Computed values

At the DFT-PBEsol level, Ni-doped polar orthorhombic HfO$_{2}$ (Pca2₁) with Ni on 6.25% of cation sites and charge-compensating vacancies on 3.12% of O sites (zero pressure, single Hf$_{30}$Ni$_{2}$O$_{62}$ SQS realization, uniform (no nucleation or domain walls) switching via Pbcm with through-plane O displacement past the cations) (remark: the same calculation in r2SCAN+rVV10 missed its lab check; real films switch at far lower fields) shows an E$_{c}$,int from the path's maximum slope, forward direction of 28.3 MV/cm and a backward intrinsic coercive field (maximum-slope estimate from the switching path) of 16.9 MV/cm.
At the DFT (LDA) level, polar orthorhombic ZrO$_{2}$ with Si substituting for 6.25% of the cations ((111) thin film, in-plane biaxial strain -1%, one Zr$_{30}$Si$_{2}$O$_{64}$ quasirandom supercell, homogeneous ferroelectric switching along the polar/spacer layer-exchange path) (remark: the same calculation in r2SCAN+rVV10 missed its lab check; real films switch at far lower fields) shows an E$_{c}$,int from the path's maximum slope, forward direction of 8.6 MV/cm and a backward intrinsic coercive field (maximum-slope estimate from the switching path) of 8.1 MV/cm.